r²SCAN gives an O atom (bonded to 1 In and 3 Zn; 2.60 Å from the defect) at an O vacancy holding one H (charge +1; as H on metal; the missing O was bonded to 1 In, 2 Ga and 1 Zn; nearest metals Ga at 1.8 Å, Ga at 2.1 Å, In at 2.2 Å, Zn at 2.4 Å and Zn at 3.6 Å) in amorphous In-Ga-Zn oxide (In:Ga:Zn = 1:2:1) (remark: such values missed their lab check; a learned potential made the glass; the sign means little, as η is near 1) a ¹⁷O quadrupolar coupling constant C_Q of -0.79 MHz and a quadrupole asymmetry parameter η of 0.93.

r²SCAN gives an O atom (bonded to 2 In and 2 Ga; 2.80 Å from the defect) at an O vacancy holding one H (charge +1; as H on metal; the missing O was bonded to 1 In and 2 Ga; nearest metals Ga at 2.1 Å, Ga at 2.5 Å, In at 3.1 Å, Ga at 3.2 Å and Ga at 3.6 Å) in amorphous InGaO_x (In/Ga = 2/1) (remark: such values missed their lab check; a learned potential made the glass) a ¹⁷O quadrupolar coupling constant C_Q of -1.55 MHz and a quadrupole asymmetry parameter η of 0.52.

r²SCAN predicts that an O atom (bonded to 1 In, 1 Ga and 2 Zn; 2.52 Å from the defect) at an O vacancy holding one H (charge -1; as H on metal; the missing O was bonded to 2 In and 2 Zn; nearest metals Zn at 2.0 Å, In at 2.1 Å, In at 2.3 Å, Zn at 2.4 Å and Ga at 2.7 Å) in amorphous In-Ga-Zn oxide (In:Ga:Zn = 2:1:2) (remark: such values missed their lab check; a learned potential made the glass; it may ionize in a larger cell; metals trap two of the electrons, and in HSE06 such forms are almost never as stable as charge +1) has a ¹⁷O quadrupolar coupling constant C_Q of 2.77 MHz and a quadrupole asymmetry parameter η of 0.57.

r2SCAN with semicore states predicts that an O atom (bonded to 2 In and 1 Ga at 1.97 to 2.07 Å) in amorphous oxide with a metal composition of In:Ga:Zn = 2:1:1 (pristine structure from quench run 1) (remark: such values missed their lab check; a learned potential made the glass) has a ¹⁷O quadrupolar coupling constant C_Q of 4.15 MHz.